Task: estimate the r2SCAN+rVV10 result for the reaction O-H* + RuCp2 → O-Ru(C5H5)* + CpH (RuCp2 = bis(cyclopentadienyl)ruthenium) at a full inhibitor layer of acetic acid (bound by AcOH + OH* → C2H3O2* + H2O; 3.4 per nm²), less one molecule per cell, on amorphous SiO<sub>2</sub> with 4.1 OH/nm² (1.45 nm² cell) (remark: not checked against measurements; one patch of a glass that a learned potential made; the slab has a lower form).
Answer: transition-state energy (relative to the separated reactants) 1.67 eV, activation barrier (from the adsorbed state) 2.28 eV, shift of the transition-state energy by the inhibitor (inhibited less uninhibited surface, each at its best site) 1.09 eV, reaction energy (from the separated reactants to the adsorbed products) 0.66 eV and reaction energy (from the separated reactants to the separated products) 1.96 eV

Q: What does optB88-vdW//r2SCAN+rVV10 give for the reaction [C6H6N]* + RuCp2 → C5H5* + [C6H6N]Ru(C5H5) (RuCp2 = bis(cyclopentadienyl)ruthenium) at a full inhibitor layer of aniline (bound by aniline → C6H6N* + ½ H2; 4.5 per nm²) on TiN(100) (clean surface) (1.78 nm² cell) (remark: not checked against measurements; from a constrained structure, not a true saddle)?
A: The transition-state energy (relative to the separated reactants) is 4.32 eV.

Q: What does optB88-vdW//r2SCAN+rVV10 give for the reaction HfI4 → HfI3* + I* at a full inhibitor layer of butanal (bound by butanal → C4H7O* + ½ H2; 3.8 per nm²), less one molecule per cell, on clean Ru(0001) (1.57 nm² cell) (remark: not checked against measurements; from a constrained structure, not a true saddle; the inhibitors move aside, over an unknown barrier)?
A: The transition-state energy (relative to the separated reactants) is -3.48 eV and the shift of the transition-state energy by the inhibitor (inhibited less uninhibited surface, each at its best site) is 1.16 eV.

Task: estimate the optB88-vdW//r2SCAN+rVV10 result for the reaction MoO2Cl2 → MoO2Cl* + Cl* at a full inhibitor layer of aniline (bound by aniline → aniline*; 0.9 per nm²) on amorphous Al<sub>2</sub>O<sub>3</sub> with 7.2 × 10¹⁴ F atoms/cm² (1.11 nm² cell) (remark: not checked against measurements; from a constrained structure, not a true saddle; one patch of a glass that a learned potential made; the constraint may raise the top; the slab has a lower form).
Answer: transition-state energy (relative to the separated reactants) -0.35 eV and activation barrier (from the adsorbed state) 0.63 eV